Relaxed structures from a DFT study of a C dangling bond (backed by three Si) near the interface of SiO2 on the polar faces of 4H-SiC

They can include metastable forms and reference structures, such as a clean host or a free molecule. Learned potentials proposed many of the starting structures, and made any amorphous part.

A reaction's end (C91FH7O63Si120), relaxed in r2SCAN:
282
Lattice="11.0972 0 0 -0.4268 11.089 0 -0.8096 0.6209 25.9901" pbc="T T T"
C 5.066 2.157 0.346
F 5.035 0.619 0.404
C 4.074 4.66 0.442
C 3.158 7.591 0.631
C 7.931 1.026 0.713
C 1.893 2.349 0.74
C 0.973 5.276 0.725
C 6.189 6.805 0.686
C 8.275 9.026 0.694
C 10.854 0.099 0.76
C 10.018 3.036 0.782
C 7.122 3.967 0.764
C 9.206 6.078 0.82
C 0.164 8.263 0.799
C 2.297 10.488 0.768
C 5.342 9.59 0.866
Si 3.589 2.972 1.2
Si 2.748 5.844 1.156
Si 6.697 2.288 1.306
Si 5.764 5.12 1.274
Si 7.861 7.316 1.343
Si 4.904 7.974 1.348
Si 1.861 8.751 1.34
Si 6.964 10.249 1.27
Si 1.466 0.626 1.386
Si 0.605 3.552 1.377
Si 8.792 4.344 1.401
Si -0.217 6.569 1.439
Si 9.971 9.485 1.369
Si 9.618 1.34 1.48
Si 3.999 10.539 1.465
C 3.624 2.871 3.13
C 2.75 5.804 3.122
C 6.587 2.133 3.19
C 5.73 5.078 3.182
C 7.875 7.299 3.23
C 1.902 8.767 3.235
C 7.045 10.284 3.204
C 4.029 10.993 3.245
C 1.467 0.64 3.258
C 9.598 1.363 3.319
C 0.62 3.58 3.256
C 8.745 4.337 3.268
C -0.222 6.546 3.292
C 4.87 7.986 3.257
C 10.001 9.498 3.255
Si 6.183 0.396 3.835
Si 3.181 1.149 3.836
Si 5.311 3.362 3.825
Si 2.338 4.095 3.816
Si 7.439 5.574 3.849
Si 4.446 6.287 3.846
Si 6.582 8.54 3.838
Si 0.205 1.868 3.914
Si 8.3 2.609 3.879
Si 10.45 4.82 3.897
Si 1.497 7.035 3.856
Si 9.579 7.783 3.887
Si 3.609 9.231 3.895
Si 0.617 9.995 3.88
Si 8.725 10.725 3.899
C 6.17 0.397 5.737
C 3.186 1.149 5.745
C 5.313 3.353 5.731
C 2.343 4.095 5.729
C 7.44 5.572 5.744
C 4.451 6.3 5.747
C 6.589 8.539 5.742
C 0.199 1.872 5.79
C 8.294 2.607 5.761
C 10.446 4.825 5.773
C 1.496 7.044 5.752
C 9.586 7.784 5.772
C 3.608 9.272 5.775
C 0.624 10.004 5.775
C 8.729 10.732 5.782
Si 1.483 0.646 6.399
Si 9.579 1.372 6.386
Si 6.585 2.113 6.372
Si 3.615 2.866 6.382
Si 0.64 3.602 6.383
Si 8.727 4.338 6.371
Si 5.731 5.08 6.367
Si 2.762 5.812 6.392
Si -0.216 6.555 6.377
Si 7.865 7.305 6.366
Si 4.888 8.032 6.379
Si 1.905 8.771 6.398
Si 10.011 9.509 6.403
Si 7.016 10.255 6.39
Si 4.039 11.005 6.384
C 5.73 5.089 8.25
C 7.863 7.314 8.243
C 1.482 0.652 8.291
C 9.578 1.375 8.26
C 6.582 2.109 8.258
C 3.616 2.867 8.284
C 0.646 3.609 8.261
C 8.732 4.339 8.25
C 2.758 5.82 8.289
C -0.212 6.564 8.253
C 4.887 8.043 8.273
C 1.907 8.777 8.286
C 10.013 9.517 8.287
C 7.014 10.263 8.286
C 4.036 11.003 8.284
Si 6.995 3.839 8.844
Si 9.163 6.097 8.835
Si 7.875 0.901 8.918
Si 4.885 1.634 8.941
Si 1.912 2.384 8.928
Si 10.04 3.09 8.856
Si 4.035 4.589 8.924
Si 1.052 5.328 8.919
Si 6.166 6.812 8.896
Si 3.189 7.547 8.925
Si 0.198 8.284 8.911
Si 8.296 9.03 8.909
Si 5.31 9.766 8.924
Si 2.333 10.506 8.919
Si -0.663 11.25 8.912
C 10.052 3.084 10.718
C 6.987 3.835 10.696
C 9.162 6.108 10.685
C 7.879 0.911 10.83
C 1.909 2.397 10.836
C 4.039 4.596 10.831
C 1.051 5.331 10.83
C 6.167 6.817 10.794
C 3.193 7.555 10.831
C 0.194 8.283 10.802
C 8.296 9.034 10.806
C 5.31 9.772 10.83
C 2.329 10.512 10.809
C -0.666 11.263 10.805
C 4.882 1.638 10.872
Si 8.733 4.343 11.115
Si 1.474 0.664 11.419
Si 5.773 5.08 11.4
Si -0.258 6.55 11.412
Si 7.882 7.289 11.402
Si 1.897 8.788 11.431
Si 10.014 9.532 11.408
Si 7.02 10.269 11.45
Si 9.588 1.415 11.459
Si 6.607 2.152 11.46
Si 3.603 2.889 11.509
Si 0.605 3.611 11.467
Si 2.765 5.832 11.465
Si 4.902 8.049 11.473
Si 4.024 10.987 11.487
C 8.74 4.332 12.839
C 1.478 0.67 13.277
C 5.816 5.074 13.281
C -0.285 6.528 13.317
C 7.901 7.265 13.302
C 1.879 8.79 13.308
C 10.017 9.553 13.279
C 7.02 10.275 13.34
C 9.586 1.448 13.437
C 6.62 2.171 13.394
C 0.567 3.62 13.422
C 2.784 5.852 13.371
C 4.92 8.05 13.417
C 4.021 10.974 13.411
C 3.584 2.914 13.473
Si 7.637 5.431 13.814
Si 8.357 2.872 13.896
Si 10.196 4.786 13.868
Si 4.555 6.294 13.934
Si 1.422 7.066 13.912
Si 9.595 7.811 13.869
Si 0.618 10.04 13.903
Si 8.73 10.776 13.937
Si 6.169 0.425 13.98
Si 3.165 1.14 13.973
Si 0.227 1.868 14.003
Si 5.349 3.407 13.976
Si 6.662 8.523 13.98
Si 3.558 9.212 14.045
Si 2.249 4.19 14.057
C 8.72 4.4 15.164
H 1.265 7.14 15.36
O 9.534 7.954 15.501
O 6.052 0.447 15.598
O 2.962 1.024 15.606
O 5.512 3.626 15.609
O 4.791 6.165 15.564
O 6.987 8.574 15.614
O 0.672 10.213 15.551
O 8.735 10.533 15.57
O 0.433 1.661 15.665
O 1.999 4.485 15.675
O 3.331 8.95 15.665
Si 8.486 9.025 16.145
Si 1.535 0.548 16.237
H 8.7 4.443 16.249
Si 5.189 4.918 16.533
H 10.409 1.786 17.096
Si 2.405 5.144 17.109
O 2.456 6.761 17.108
Si 3.084 8.261 17.129
Si 6.214 0.786 17.157
O 7.446 1.821 17.31
O 3.884 4.575 17.425
O 6.281 5.302 17.655
O 8.755 9.008 17.712
O 1.658 0.435 17.839
O 4.88 1.51 17.751
O 4.545 8.21 17.807
O 6.064 10.45 17.895
O 10.015 1.578 17.955
O 2.094 9.123 18.079
O 1.501 4.602 18.336
Si 8.605 2.213 18.37
O 8.733 3.836 18.486
O 8.964 6.539 18.694
Si 5.576 9.102 18.659
Si 8.393 8.037 18.949
Si 1.489 10.347 18.954
O 6.781 8.101 19.052
Si 4.569 2.259 19.162
O 3.015 2.666 19.341
Si 5.899 5.074 19.256
O 5.517 3.517 19.429
Si 8.718 5.128 19.467
Si 1.894 3.768 19.684
H 4.844 5.966 19.725
O 0.077 10.035 19.663
O 8.155 1.548 19.775
O 4.859 9.575 20.016
O 7.247 5.278 20.13
O 0.553 3.045 20.239
O 2.517 10.702 20.178
O 4.989 1.189 20.288
O 9.037 8.647 20.285
O 9.82 4.921 20.621
Si 4.068 10.8 20.689
Si 10.08 9.757 20.819
O 2.411 4.779 20.877
Si 8.677 1.246 21.267
Si -0.505 3.672 21.309
O 9.264 11.074 21.271
O 9.528 2.55 21.743
O 0.975 6.83 21.715
O -0.293 9.127 22.12
O 7.368 0.98 22.193
Si 1.612 5.4 22.153
O 4.519 10.736 22.246
O 0.408 4.331 22.502
Si 0.147 7.734 22.779
Si 5.635 11.61 23.057
O 9.941 6.849 23.219
O 2.455 5.794 23.488
O 5.267 1.779 23.68
O 3.851 3.867 23.782
O 8.838 4.472 24.095
O 1.088 8.021 24.07
O 9.787 2.048 24.322
O 5.103 6.003 24.278
O 3.903 8.133 24.261
O 6.638 8.325 24.261
O 2.43 10.142 24.32
O 8.703 10.407 24.33
O 6.153 10.774 24.322
O 2.676 1.618 24.394
O 0.04 11.285 24.353
Si 4.061 2.459 24.459
Si 3.633 5.296 24.486
Si 9.58 5.899 24.469
Si 5.319 7.538 24.816
Si 2.441 8.589 24.776
Si 7.278 9.741 24.836
Si 1.553 11.333 24.908
Si 9.651 11.636 24.884
Si 8.804 3.13 25.038
O 7.45 2.147 25.306
O -0.104 5.678 25.283
O 8.519 6.759 25.356
H 0.977 2.982 25.638
H 6.341 4.586 25.661
H -0.657 8.833 25.694

A reaction's end (C91FH7O63Si120), relaxed in r2SCAN:
282
Lattice="11.0972 0 0 -0.4268 11.089 0 -0.8096 0.6209 25.9901" pbc="T T T"
C 6.603 6.429 0.445
C 4.105 4.669 0.454
C 4.918 1.706 0.649
C 3.128 7.669 0.646
F 5.823 7.739 0.649
C 10.847 0.085 0.75
C 7.977 1.002 0.713
C 1.9 2.378 0.747
C 1.054 5.285 0.728
C 8.247 8.962 0.663
C 10.055 3.012 0.778
C 7.1 3.819 0.752
C 9.332 5.976 0.816
C 0.161 8.276 0.797
C 5.223 10 0.818
C 2.303 10.567 0.761
Si 3.626 2.93 1.217
Si 2.805 5.874 1.173
Si 6.952 10.298 1.226
Si 6.611 2.129 1.335
Si 5.776 5.001 1.28
Si 8.053 7.222 1.332
Si 1.838 8.849 1.343
Si 4.437 0.047 1.366
Si 1.451 0.659 1.368
Si 0.635 3.57 1.382
Si 8.796 4.263 1.387
Si -0.136 6.556 1.437
Si 4.579 8.494 1.447
Si 9.952 9.482 1.359
Si 9.635 1.331 1.484
C 2.756 5.852 3.123
C 6.595 2.145 3.225
C 3.612 2.921 3.156
C 5.735 5.113 3.169
C 7.874 7.299 3.201
C 4.847 8.097 3.232
C 1.889 8.819 3.237
C 9.987 9.515 3.247
C 7.038 10.31 3.18
C 1.456 0.676 3.255
C 9.6 1.379 3.322
C 0.624 3.61 3.26
C 8.745 4.34 3.256
C -0.212 6.567 3.288
C 3.995 11.082 3.272
Si 5.306 3.381 3.834
Si 2.34 4.136 3.823
Si 7.447 5.58 3.84
Si 4.445 6.35 3.807
Si 6.59 8.582 3.806
Si 6.158 0.423 3.852
Si 3.163 1.205 3.871
Si 0.202 1.897 3.917
Si 8.298 2.619 3.885
Si 10.451 4.839 3.891
Si 1.5 7.082 3.856
Si 9.584 7.801 3.881
Si 3.575 9.354 3.902
Si 0.601 10.037 3.878
Si 8.715 10.745 3.893
C 5.309 3.383 5.737
C 2.338 4.135 5.735
C 7.44 5.594 5.733
C 4.455 6.345 5.717
C 6.588 8.563 5.717
C 6.164 0.419 5.752
C 3.167 1.19 5.774
C 0.192 1.903 5.794
C 8.293 2.63 5.767
C 10.44 4.852 5.769
C 1.492 7.08 5.75
C 9.58 7.807 5.763
C 3.596 9.316 5.78
C 0.612 10.037 5.775
C 8.721 10.756 5.778
Si 1.47 0.677 6.411
Si 9.574 1.396 6.388
Si 6.582 2.138 6.376
Si 3.606 2.903 6.393
Si 0.636 3.632 6.383
Si 8.725 4.36 6.37
Si 5.727 5.113 6.356
Si 2.762 5.85 6.382
Si -0.22 6.581 6.372
Si 7.859 7.327 6.356
Si 4.883 8.071 6.366
Si 1.896 8.806 6.399
Si 10.003 9.535 6.4
Si 7.01 10.278 6.389
Si 4.029 11.042 6.397
C 8.726 4.362 8.249
C 5.723 5.117 8.242
C -0.217 6.587 8.249
C 7.857 7.336 8.235
C 1.471 0.676 8.3
C 9.572 1.396 8.261
C 6.576 2.132 8.261
C 3.61 2.895 8.291
C 0.64 3.634 8.262
C 2.757 5.849 8.282
C 4.883 8.069 8.264
C 1.9 8.804 8.287
C 10.005 9.539 8.285
C 7.009 10.282 8.285
C 4.029 11.03 8.293
Si 6.988 3.863 8.841
Si 9.157 6.119 8.831
Si 7.868 0.922 8.918
Si 4.878 1.66 8.946
Si 1.905 2.408 8.931
Si 10.034 3.111 8.856
Si 4.031 4.616 8.923
Si 1.049 5.353 8.915
Si 6.16 6.837 8.891
Si 3.185 7.573 8.92
Si 0.191 8.306 8.909
Si 8.29 9.05 8.906
Si 5.304 9.79 8.925
Si 2.325 10.53 8.924
Si -0.671 11.271 8.916
C 10.045 3.1 10.718
C 6.979 3.854 10.694
C 9.156 6.125 10.681
C 7.872 0.927 10.831
C 1.902 2.415 10.837
C 4.034 4.616 10.831
C 1.046 5.349 10.826
C 6.161 6.835 10.79
C 3.188 7.575 10.827
C 0.188 8.301 10.8
C 8.29 9.05 10.803
C 5.304 9.789 10.831
C 2.321 10.53 10.812
C -0.674 11.279 10.808
C 4.875 1.657 10.875
Si 8.727 4.36 11.114
Si 1.466 0.681 11.421
Si 5.766 5.098 11.4
Si -0.263 6.567 11.409
Si 7.876 7.304 11.399
Si 1.892 8.805 11.431
Si 10.007 9.548 11.409
Si 9.581 1.431 11.463
Si 6.601 2.169 11.46
Si 3.596 2.907 11.509
Si 0.598 3.627 11.465
Si 2.759 5.851 11.463
Si 4.897 8.066 11.473
Si 7.015 10.284 11.45
Si 4.017 11.004 11.489
C 8.733 4.344 12.839
C 1.471 0.682 13.278
C 5.81 5.085 13.282
C -0.291 6.539 13.312
C 7.895 7.276 13.298
C 1.873 8.801 13.307
C 10.01 9.563 13.28
C 7.015 10.284 13.34
C 9.578 1.457 13.443
C 6.614 2.181 13.395
C 0.559 3.63 13.419
C 2.777 5.864 13.369
C 4.914 8.059 13.417
C 4.014 10.985 13.412
C 3.577 2.925 13.472
Si 7.63 5.443 13.814
Si 8.35 2.884 13.897
Si 10.19 4.798 13.867
Si 4.548 6.303 13.936
Si 1.415 7.077 13.911
Si 9.59 7.82 13.866
Si 0.612 10.05 13.9
Si 8.723 10.782 13.947
Si 6.163 0.432 13.977
Si 3.158 1.152 13.975
Si 0.22 1.879 14.006
Si 5.342 3.417 13.976
Si 2.241 4.2 14.049
Si 6.656 8.531 13.979
Si 3.551 9.22 14.048
C 8.713 4.412 15.165
H 1.256 7.151 15.358
O 9.531 7.952 15.498
O 0.665 10.218 15.548
O 6.054 0.434 15.594
O 2.952 1.032 15.608
O 5.504 3.629 15.609
O 4.78 6.167 15.568
O 6.981 8.569 15.614
O 8.727 10.524 15.581
O 0.424 1.667 15.668
O 1.985 4.488 15.664
O 3.327 8.942 15.667
Si 1.525 0.551 16.237
Si 8.479 9.013 16.152
H 8.694 4.452 16.251
Si 5.174 4.917 16.536
H 10.392 1.767 17.106
Si 2.386 5.135 17.104
O 2.434 6.751 17.113
Si 3.076 8.247 17.129
Si 6.211 0.748 17.157
O 7.44 1.781 17.328
O 3.866 4.569 17.42
O 4.874 1.463 17.747
O 6.261 5.287 17.668
O 8.745 8.963 17.721
O 4.536 8.178 17.809
O 1.214 11.508 17.838
O 6.063 10.407 17.881
O 10.008 1.537 17.964
O 2.087 9.111 18.077
O 1.474 4.568 18.314
Si 8.594 2.15 18.399
O 8.7 3.773 18.532
O 8.933 6.483 18.711
Si 5.568 9.071 18.661
Si 8.386 7.992 18.96
Si 1.472 10.33 18.952
Si 4.539 2.218 19.146
O 6.774 8.078 19.076
O 2.97 2.586 19.267
Si 5.864 5.047 19.264
O 5.46 3.494 19.423
Si 8.682 5.078 19.495
Si 1.859 3.689 19.635
H 4.817 5.949 19.734
O 0.059 10.017 19.66
O 8.152 1.437 19.786
O 4.841 9.559 20.006
O 7.208 5.236 20.149
O 0.504 2.992 20.187
O 2.496 10.678 20.179
O 4.962 1.17 20.293
O 9.056 8.582 20.295
O 9.781 4.869 20.654
Si 4.047 10.777 20.687
O 2.424 4.647 20.844
Si -0.999 9.69 20.838
Si 8.659 1.155 21.291
Si -0.532 3.599 21.292
O 9.256 10.983 21.328
O 9.508 2.473 21.733
O 1.055 6.709 21.714
Si 1.645 5.254 22.134
O -0.207 9.032 22.094
O 7.344 0.913 22.223
O 4.492 10.692 22.242
O 0.409 4.226 22.479
Si 0.243 7.642 22.761
Si 5.616 11.515 23.095
O 10.018 6.795 23.217
O 2.533 5.53 23.456
O 5.268 1.595 23.866
O 5.144 5.826 24.035
O 1.225 7.878 24.037
O 8.906 4.429 24.091
O 6.749 8.216 24.088
O 3.987 3.64 24.183
O 9.831 2.003 24.307
O 2.444 10.061 24.313
O 8.713 10.359 24.314
O 6.146 10.603 24.3
O 0.027 11.153 24.344
O 2.642 1.51 24.361
O 4.011 7.997 24.372
Si 3.694 5.151 24.513
Si 9.652 5.85 24.466
Si 5.493 7.305 24.575
Si 4.072 2.164 24.763
Si 2.521 8.525 24.779
Si 7.319 9.633 24.784
Si 1.537 11.248 24.905
Si 9.661 11.586 24.874
Si 8.854 3.086 25.035
O 7.501 2.107 25.309
O -0.039 5.657 25.293
O 8.578 6.705 25.35
H 1.002 3.01 25.642
H 6.305 4.417 25.647
H -0.648 8.846 25.691

A reaction's end (C91FH7O63Si120), relaxed in r2SCAN:
282
Lattice="11.0972 0 0 -0.4268 11.089 0 -0.8096 0.6209 25.9901" pbc="T T T"
C 4.049 4.634 0.514
C 1.76 10.401 0.487
C 3.157 7.673 0.61
F 3.288 10.475 0.566
C 10.8 0.097 0.69
C 4.992 1.671 0.667
C 1.897 2.379 0.748
C 0.96 5.298 0.718
C 6.135 6.866 0.695
C 8.306 8.999 0.688
C 7.959 1.053 0.759
C 10.011 3.053 0.78
C 7.036 3.918 0.783
C 9.149 6.048 0.821
C 0.086 8.194 0.794
C 5.497 9.791 0.841
Si 2.751 5.872 1.157
Si 3.64 2.894 1.251
Si 5.728 5.146 1.297
Si 7.834 7.317 1.348
Si 4.914 8.161 1.317
Si 1.756 8.703 1.311
Si 7.11 10.294 1.284
Si 1.358 0.703 1.353
Si 6.638 2.221 1.361
Si 0.606 3.582 1.374
Si 8.732 4.318 1.395
Si -0.274 6.53 1.449
Si 9.968 9.475 1.353
Si 9.623 1.37 1.485
Si 4.535 11.106 1.465
C 2.753 5.852 3.117
C 1.479 0.666 3.227
C 6.611 2.161 3.25
C 3.629 2.905 3.166
C 5.731 5.115 3.199
C 7.875 7.323 3.234
C 4.883 8.066 3.22
C 1.901 8.816 3.193
C 10.013 9.524 3.243
C 7.093 10.323 3.233
C 4.065 11.052 3.247
C 9.623 1.389 3.325
C 0.627 3.612 3.255
C 8.742 4.36 3.267
C -0.222 6.566 3.296
Si 3.199 1.186 3.837
Si 2.347 4.135 3.817
Si 4.453 6.35 3.823
Si 1.5 7.074 3.844
Si 6.599 8.583 3.839
Si 3.621 9.302 3.837
Si 6.224 0.434 3.899
Si 0.224 1.902 3.915
Si 8.317 2.637 3.897
Si 5.321 3.394 3.851
Si 10.45 4.842 3.899
Si 7.441 5.6 3.857
Si 9.582 7.808 3.884
Si 0.623 10.026 3.864
Si 8.757 10.755 3.919
C 3.191 1.175 5.747
C 5.322 3.383 5.75
C 2.351 4.131 5.731
C 4.46 6.344 5.732
C 1.501 7.08 5.741
C 6.599 8.569 5.743
C 3.612 9.309 5.743
C 6.187 0.421 5.775
C 0.215 1.901 5.79
C 8.312 2.633 5.777
C 10.452 4.85 5.775
C 7.45 5.598 5.75
C 9.592 7.813 5.769
C 0.633 10.034 5.763
C 8.749 10.761 5.796
Si 1.493 0.671 6.401
Si 9.595 1.399 6.397
Si 6.598 2.145 6.389
Si 3.62 2.896 6.385
Si 0.65 3.632 6.384
Si 8.736 4.365 6.38
Si 5.736 5.115 6.367
Si 2.771 5.849 6.383
Si -0.209 6.583 6.372
Si 7.872 7.332 6.367
Si 4.891 8.071 6.367
Si 1.917 8.804 6.384
Si 10.026 9.534 6.406
Si 7.035 10.278 6.406
Si 4.043 11.028 6.386
C -0.204 6.586 8.25
C 7.871 7.337 8.244
C 1.488 0.674 8.292
C 9.588 1.398 8.268
C 6.591 2.133 8.27
C 3.62 2.889 8.286
C 0.653 3.632 8.263
C 8.739 4.362 8.257
C 5.734 5.116 8.251
C 2.765 5.846 8.282
C 4.893 8.07 8.266
C 1.915 8.801 8.278
C 10.023 9.538 8.289
C 7.026 10.284 8.296
C 4.042 11.025 8.286
Si 7 3.865 8.849
Si 9.17 6.119 8.836
Si 7.884 0.923 8.925
Si 4.89 1.656 8.943
Si 1.918 2.404 8.929
Si 10.048 3.112 8.861
Si 4.04 4.613 8.923
Si 1.06 5.351 8.917
Si 6.171 6.837 8.895
Si 3.196 7.571 8.92
Si 0.208 8.304 8.908
Si 8.307 9.049 8.913
Si 5.317 9.788 8.926
Si 2.339 10.526 8.919
Si -0.654 11.27 8.916
C 10.057 3.1 10.722
C 6.991 3.853 10.7
C 9.168 6.123 10.685
C 7.885 0.927 10.836
C 1.913 2.413 10.837
C 4.043 4.613 10.831
C 1.057 5.347 10.828
C 6.172 6.834 10.794
C 3.199 7.572 10.828
C 0.201 8.298 10.799
C 8.303 9.049 10.807
C 5.315 9.788 10.832
C 2.332 10.527 10.808
C -0.661 11.278 10.808
C 4.886 1.654 10.873
Si 8.738 4.359 11.118
Si 1.478 0.678 11.42
Si 5.776 5.097 11.402
Si -0.251 6.565 11.41
Si 7.887 7.303 11.402
Si 1.903 8.803 11.429
Si 10.02 9.546 11.409
Si 9.594 1.429 11.465
Si 6.611 2.167 11.463
Si 3.607 2.904 11.509
Si 0.61 3.625 11.467
Si 2.77 5.848 11.465
Si 4.907 8.064 11.474
Si 7.026 10.283 11.452
Si 4.026 11.001 11.486
C 8.743 4.341 12.842
C 1.481 0.68 13.278
C 5.819 5.083 13.284
C -0.281 6.537 13.313
C 7.904 7.274 13.299
C 1.882 8.799 13.304
C 10.02 9.561 13.279
C 7.025 10.282 13.341
C 9.588 1.455 13.445
C 6.623 2.178 13.398
C 0.569 3.628 13.421
C 2.787 5.861 13.372
C 4.922 8.057 13.419
C 4.021 10.982 13.407
C 3.586 2.922 13.473
Si 7.64 5.441 13.817
Si 8.359 2.881 13.9
Si 10.199 4.796 13.869
Si 4.557 6.301 13.939
Si 1.424 7.076 13.911
Si 9.6 7.818 13.865
Si 0.622 10.048 13.899
Si 8.733 10.78 13.946
Si 6.17 0.428 13.974
Si 3.167 1.149 13.975
Si 0.23 1.876 14.007
Si 5.351 3.414 13.977
Si 6.665 8.529 13.979
Si 3.559 9.218 14.045
Si 2.25 4.197 14.055
C 8.723 4.41 15.167
H 1.263 7.152 15.357
O 9.541 7.951 15.497
O 0.673 10.214 15.546
O 6.04 0.421 15.588
O 2.961 1.028 15.608
O 5.509 3.623 15.61
O 4.79 6.163 15.57
O 6.99 8.567 15.613
O 8.736 10.523 15.58
O 0.434 1.663 15.669
O 1.992 4.479 15.673
O 3.323 8.942 15.662
Si 8.488 9.012 16.149
Si 1.534 0.547 16.236
H 8.703 4.451 16.253
Si 5.181 4.912 16.538
Si 6.213 0.739 17.148
H 10.398 1.745 17.106
Si 2.393 5.128 17.112
O 2.435 6.744 17.108
Si 3.073 8.241 17.12
O 7.441 1.778 17.293
O 3.875 4.565 17.425
O 6.27 5.276 17.67
O 8.753 8.957 17.717
O 4.88 1.446 17.756
O 4.539 8.168 17.785
O 1.219 11.502 17.838
O 6.079 10.398 17.868
O 10.001 1.514 17.958
O 2.082 9.1 18.073
O 1.492 4.575 18.337
Si 8.588 2.14 18.374
O 8.708 3.761 18.512
Si 5.573 9.057 18.636
O 8.937 6.466 18.684
Si 8.385 7.972 18.942
Si 1.462 10.317 18.947
O 6.773 8.058 19.05
Si 4.55 2.204 19.155
O 2.987 2.595 19.283
Si 5.877 5.028 19.265
O 5.486 3.471 19.423
Si 8.694 5.064 19.476
Si 1.872 3.691 19.659
H 4.826 5.921 19.742
O 0.044 10.011 19.65
O 8.118 1.432 19.753
O 4.833 9.543 19.972
O 7.226 5.221 20.142
O 0.519 2.975 20.191
O 2.483 10.656 20.18
O 4.95 1.148 20.301
O 9.051 8.549 20.282
O 9.8 4.855 20.629
Si 4.039 10.747 20.673
Si 10.072 9.678 20.818
O 2.413 4.636 20.89
Si 8.625 1.148 21.256
Si -0.535 3.578 21.28
O 9.204 10.96 21.289
O 9.495 2.453 21.692
O 1.017 6.676 21.756
O -0.238 9.02 22.077
O 7.306 0.931 22.188
Si 1.619 5.227 22.183
O 4.493 10.634 22.222
O 0.38 4.19 22.495
Si 0.165 7.621 22.758
Si 5.586 11.509 23.06
O 9.921 6.799 23.195
O 2.492 5.488 23.52
O 5.156 1.565 23.784
O -0.18 11.383 23.971
O 8.752 4.502 24.114
O 1.098 7.861 24.067
O 3.886 8.204 24.249
O 2.208 10.097 24.185
O 9.63 2.07 24.274
O 4.04 3.668 24.261
O 5.026 5.996 24.312
O 6.625 8.245 24.269
O 8.658 10.349 24.299
O 6.15 10.674 24.294
O 2.562 1.551 24.441
Si 9.547 5.898 24.475
Si 3.644 5.161 24.616
Si 1.262 11.299 24.633
Si 2.392 8.581 24.736
Si 4.05 2.159 24.768
Si 5.264 7.529 24.819
Si 7.262 9.662 24.833
Si 9.525 11.653 24.778
Si 8.719 3.161 25.049
O 7.371 2.185 25.347
O -0.135 5.657 25.282
O 8.53 6.798 25.369
H 1.011 3.03 25.644
H 6.248 4.519 25.679
H -0.735 8.77 25.69
